tin at the coincidence boundary joining the (110) planes of molybdenum and body-centred cubic tantalum, most stable site, one solute atom per 0.63 nm², matched at 9:8 surface cells, rotated by 19.5°, Ta strained by 1.1% and 1.1% / r2SCAN (remark: an idealized interface, with no sites tried inside the Ta; an atom of the conductor has entered the other material) / distance from the Sn solute to the nearest Mo atom 2.78 Å / distance from the Sn solute to the nearest Ta atom 2.91 Å / Bader partial charge of the Sn impurity atom -0.30 e / Voronoi volume VV of solute Sn 16.7 Å^3